First-principles data

[the study of doping limits (r²SCAN, against HSE06's band edges)] NaInS2 [R-3m, No. 166]: n-type doping limit below the conduction-band bottom = 0.18 eV, p-type doping limit above the valence-band top = 0.55 eV
[r²SCAN+rVV10] Mn2CoB2 [Cmmm]: net moment = 1.38 μB/atom